Calculated properties

formula, case, functional, electronic density of states near the Fermi level (within about 0.4 eV) [states/eV per atom]
CsCl-type LaZn, "indium on the zinc site, site fraction 1/16", r²SCAN, 0.928
C15 LaRu₂, "neutral ruthenium-on-lanthanum antisite, cell size N_atoms = 24", revPBE, 1.395